First-principles data

## LiBaAs (space group P-6m2, hexagonal)
PET-OMat-S (machine-learned potential) results
E_form: -0.94 eV/atom

## Ba4AsBr5 (space group Immm)
r²SCAN results
V/N: 40.7 Å^3/atom

## α-SnS, +1.5% biaxial strain in the (001) plane
HSE06 results
calculated direct gap Eg,dir: 1.754 eV
strain energy Es: 1.294 meV per atom
average in-plane stress (tensile positive): 0.535 GPa
measured: unstrained SnS (orthorhombic, Pnma): smallest direct gap = 1.3 eV

## SnZn4Se4Te (space group R3m, rhombohedral)
HISS results
calculated direct gap Eg,dir: 1.894 eV

## TaMnCrS6 (space group Cm)
HSE06 results
calculated Eg: 0.38 eV

## ordered TiIn0.5Ga0.5 (space group P4/mmm, tetragonal)
r²SCAN results
mean density of states in a window of roughly ±0.2 eV centred on EF: 0.639 states/eV per atom
average electron speed at the Fermi level: 3.712 10⁵ m/s
Drude plasma energy ħω_p averaged over directions: 4.076 eV
basal-plane Drude plasma energy ħω_p: 4.725 eV
Drude plasma frequency for light polarized along c: 2.277 eV
ρ × λ (directional average): 13.26 10⁻¹⁶ Ω m²

## MgZn3STe3 (space group Amm2)
PET-OMat-S (machine-learned potential) results
V/N: 28.3 Å^3/atom

## NaBO2 (space group Cmc21, orthorhombic), +1.5% uniaxial strain along [010]
PBEsol results
remark: without LO-TO splitting
highest Γ-point phonon frequency: 1438 cm-1

## Mg2YSi2 (space group P4/mmm, tetragonal), -0.8% biaxial strain in the (001) plane
PET-OMAD-S (machine-learned potential) results
V/N: 19.4 Å^3/atom

## Pb4Cd2S3Se3 (space group C2/m, monoclinic), +2.25% uniaxial strain along [010], other dimensions held
PET-OMat-S (machine-learned potential) results
strain energy Es: 3.510 meV per atom
longitudinal stress in uniaxial tension (+) or compression (−): 1.844 GPa

## InN (space group F-43m), -1.5% biaxial strain in the (110) plane
r²SCAN results
calculated Eg: 0.00 eV
measured: unstrained InN (zincblende, F-43m): band gap = 0.61 eV (direct)

## NaInGeO4 (space group I-4, tetragonal)
PBEsol results
E_form: -1.67 eV/atom